When CaZr2N3 [I4/mmm] is calculated with PBEsol, the shear modulus is 155 GPa and the Young's modulus is 376 GPa.

We ran r2SCAN on Y2RhGe6 [Cmce] and found that its shear modulus is 60 GPa and its Young's modulus is 150 GPa.

When Cu2ReCl6 [C2/c] is calculated with r2SCAN, the shear modulus is 9 GPa and the Young's modulus is 22 GPa.

We ran r2SCAN on Fe2Co2BeAs2 [I4/m] and found that its shear modulus is 54 GPa and its Young's modulus is 140 GPa.

When BiTe [R-3m] is calculated with r2SCAN, the shear modulus is 10 GPa and the Young's modulus is 26 GPa.

When Y4Mg3S9 [I4_1/amd] is calculated with r2SCAN, the shear modulus is 28 GPa and the Young's modulus is 73 GPa.

We ran r2SCAN on Y9Co8Ga7 [Pm] and found that its shear modulus is 37 GPa and its Young's modulus is 95 GPa.

We ran r2SCAN on Ni2AlSi [P4/mmm] and found that its shear modulus is 81 GPa and its Young's modulus is 213 GPa.

We ran r2SCAN on Ba4Ni3O10 [Cmce] and found that its shear modulus is 53 GPa and its Young's modulus is 138 GPa.

When MgAlSiN3 [Cc] is calculated with r2SCAN, the shear modulus is 120 GPa and the Young's modulus is 299 GPa.

We ran r²SCAN+rVV10 on B3Se2S [P-3m1] and found that its shear modulus is 42 GPa and its Young's modulus is 100 GPa.

When Ca4RuO6 [R-3c] is calculated with r2SCAN, the shear modulus is 60 GPa and the Young's modulus is 153 GPa.

We ran r2SCAN on La3CrRu9Rh2As36 [P-3] and found that its shear modulus is 91 GPa and its Young's modulus is 221 GPa.

When La4IrCu2Si3HCl [R3m] is calculated with PBEsol, the shear modulus is 40 GPa and the Young's modulus is 104 GPa.

We ran r2SCAN on HfTiO4 [P2/c] and found that its shear modulus is 67 GPa and its Young's modulus is 177 GPa.

We ran r2SCAN on Ba2HgTeO6 [C2/m] and found that its shear modulus is 29 GPa and its Young's modulus is 78 GPa.